{"compound": "MgSn4ZnO6", "space_group": "Cm", "method": "MS0", "conduction-band effective mass [m₀]": 0.52}